DFT results

PBE gives a (001) slab of CrB-type vanadium monoboride (t_film = 10.4 Å) an electronic density of states near the Fermi level (within about 0.2 eV) of 0.479 states/eV per atom. PBEsol gives In₃TeSeS (space group P3m1) an electronic density of states near the Fermi level (within about 0.2 eV) of 0.431 states/eV per atom. LDA predicts that a (100) slab of Zr₂N (space group P4₂/mnm) (t_film = 8.1 Å) has an electronic density of states near the Fermi level (within about 0.2 eV) of 1.040 states/eV per atom. PBE predicts that a (010) slab of PtPdSi₂ (space group Pmc2₁) (t_film = 18.2 Å) has an electronic density of states near the Fermi level (within about 0.2 eV) of 0.421 states/eV per atom. optB88-vdW gives a 2D sheet of WVS₄ (space group C2/m) (2L) an electronic density of states near the Fermi level (within about 0.2 eV) of 0.517 states/eV per atom. rSCAN gives SnPtSe₄ (space group C2/m) an electronic density of states near the Fermi level (within about 0.2 eV) of 0.088 states/eV per atom. r²SCAN gives a (110) slab of ordered Ti₀.₅Zr₀.₅N (space group P4/mmm) (t_film = 6.6 Å) (remark: doubtful) an electronic density of states near the Fermi level (within about 0.2 eV) of 0.433 states/eV per atom. LDA predicts that a (110) slab of CsCl-type LiHg (t_film = 4.6 Å) has an electronic density of states near the Fermi level (within about 0.2 eV) of 0.572 states/eV per atom. PBE predicts that a (010) film of PdAuSn8 (about 12 Å thick (on the ordered crystal's own axes), with In for the outermost Sn) (remark: doubtful) has an electronic density of states near the Fermi level (within about 0.2 eV) of 0.407 states/eV per atom. PBE predicts that a (110) slab of rocksalt titanium(III) nitride (t_film = 17.8 Å) has an electronic density of states near the Fermi level (within about 0.2 eV) of 0.427 states/eV per atom. PBE predicts that a (100)-oriented film of manganese aluminum germanide (MnAlGe) (about 10 Å thick, with iron in place of the outermost manganese) has an electronic density of states near the Fermi level (within about 0.2 eV) of 0.525 states/eV per atom, a DOS spin polarization near EF of -18.74 % and a maximum atom-resolved spin moment of 2.272 μ_B. PBE predicts that the (110) surface of VMn (space group Pm-3m) (4.0 Å film) (remark: doubtful) has an electronic density of states near the Fermi level (within about 0.2 eV) of 1.267 states/eV per atom.